Calculated properties

Q: What does PET-OMat-S (machine-learned potential) give for BaGa₂Te₄ in Cccm, no. 66?
A: The E_f is -0.80 eV per atom.

Task: estimate the HSE06 result for CaInN in P4/nmm, no. 129 (remark: doubtful: it includes the strain energy of another functional's geometry).
Answer: E_f -0.53 eV per atom